Task: estimate the phonons at Γ and the response to a field (r2SCAN+rVV10) result for tetragonal cadmium arsenide (CdAs₄) (P4₁2₁2) (temperature: 300, bands: hse06, carriers: holes, doping: 19).
Answer: static dielectric constant εs (AMSET input) 22.4 and polar phonon effective energy ħω_eff 10 meV

Q: What does HSE06, of the electrons alone, at long wavelengths give for tetragonal lutetium niobium oxide (LuNbO₄) (I4₁/amd)?
A: The optical birefringence is 0.128 and the real part of the refractive index is 1.911.

Task: estimate the r2SCAN result for CsCl-type CuBe (spin-orbit: if heavy).
Answer: r2SCAN electron-phonon resistivity at 300 K in the lowest-resistivity direction, including any SOC correction 3.89 uOhm cm, resistivity anisotropy ρ_max/ρ_min (r2SCAN, with any spin-orbit correction) 1.00, phonon-limited resistivity at 77 K from the Ziman formula (r2SCAN, including any spin-orbit correction) 0.40 uOhm cm, phonon-limited TCR at 300 K (r2SCAN, including any SOC correction) 0.426 % per K, electron Drude lifetime τD at T = 300 K from r2SCAN, with spin–orbit correction if any 13.3 fs and plasma frequency (r2SCAN, with any SOC correction) 9.73 eV

Q: What does r2SCAN+rVV10 give for cubic Cd₄Te₃Se (P4̄3m)?
A: The net magnetic moment μ is 0.00 μ_B/atom.

Task: estimate the Boltzmann equation in r2SCAN+rVV10 result for Hf(TeO3)2 (P21/c).
Answer: fractional contribution of intermode tunnelling to κph at T = 300 K from the phonon Boltzmann equation in r2SCAN 27.00 %, κL,max/κL,min at 300 K (r2SCAN, BTE) 1.35, 300 K lattice thermal conductivity (LTC) in the lowest-κ direction from r2SCAN Boltzmann transport calculations 1.47 W m-1 K-1, r2SCAN Boltzmann-equation mean phonon linewidth relative to frequency at 300 K 3.50 % and mean phonon thermal conductivity κph at 300 K calculated using r2SCAN with van der Waals corrections 1.78 W m-1 K-1

Q: What does r2SCAN give for Sr2IrO4 (I41/acd)?
A: The formation energy from the elements is -2.19 eV atom⁻¹.

Task: estimate the r2SCAN+rVV10 result for a (110) slab of triclinic tantalum rhenium telluride (TaRe₅Te₈) (P1).
Answer: γ_surf 0.51 J m-2

Task: estimate the r2SCAN result for ZrTi3B8 (P6/mmm).
Answer: modulus of rigidity (G) 259 GPa and Young's modulus of elasticity 580 GPa

Q: What does r2SCAN+rVV10 with independent particles and HSE06's gap, at long wavelengths give for orthorhombic strontium scandium sulfide (SrSc₂S₄) (Pnma)?
A: The static birefringence Δn (IPA) is 0.072 and the long-wavelength refractive index (IPA) is 2.51.

Q: What does r2SCAN+U give for NiHfO3 (R3c)?
A: The net magnetic moment μ is 0.00 μ_B/atom.

Task: estimate the r2SCAN result for orthorhombic strontium lead zirconium oxide (Sr₂PbZr₃O₉) (Pnma).
Answer: net magnetic moment μ 0.00 μ_B/atom

Q: What does r2SCAN+rVV10 give for Sn4S5 (I4/m)?
A: The lowest principal plasma energy is 3.38 eV, the second-largest principal plasma energy ħω_p as a fraction of the largest is 0.77, the integrated solar absorptance A_sol of an optically flat surface is 56 %, the visible light transmittance of a film 10 nm thick is 35 %, the localised surface plasmon Q factor (−ε1/ε2) for 633 nm light is 0.00 and the reflectivity R(λ = 633 nm) is 32 %.

Task: estimate the r2SCAN result for monoclinic yttrium carbide (YC₇) (C2/m).
Answer: bulk modulus 138 GPa

Task: estimate the r2SCAN+rVV10 result for LuHfIrPtSb2 (R3m).
Answer: modulus of rigidity (G) 68 GPa and Young's modulus of elasticity 177 GPa

Task: estimate the r2SCAN result for the perovskite NdGaO₃(120) surface.
Answer: γ_surf 1.44 J m-2

Q: What does r2SCAN+rVV10 give for tetragonal sodium lanthanum oxide (NaLaO₂) (I4₁/amd) (temperature: 300)?
A: The c-axis κ_lat at 300 K from first-principles Boltzmann transport (r²SCAN) is 4.69 W m-1 K-1.

Q: What does r2SCAN+rVV10 give for monoclinic gallium selenide (Ga₂Se₅) (C2/m)?
A: The bulk modulus is 24 GPa.

Q: What does r2SCAN+U give for orthorhombic barium nickel oxide (Ba₂NiO₃) (Immm)?
A: The formation energy from the elements is -2.26 eV atom⁻¹.

Task: estimate the r2SCAN result for triclinic LiGaTiGeO₆ (P1).
Answer: average volume per atom 10.3 Å³ per atom

Q: What does r2SCAN give for LiAgV2Te3 (P63mc)?
A: The net magnetic moment μ is 0.00 μ_B/atom.

Task: estimate the r2SCAN result for tetragonal Cs₄Rb₄Po (I4/m).
Answer: formation energy from the elements -0.34 eV atom⁻¹

Q: What does HSE06 give for Tl2S3 (P63mc)?
A: The calculated band gap is 0.44 eV.

Task: estimate the PBEsol result for YSc7O4 (R3m).
Answer: bulk modulus 103 GPa

Task: estimate the r2SCAN result for α-WB (I4₁/amd).
Answer: rms Fermi velocity 7.04 10⁵ m/s, Drude plasma frequency for E ∥ a 6.31 eV, plasma frequency ωp along b 6.31 eV and ħω_p,c 4.97 eV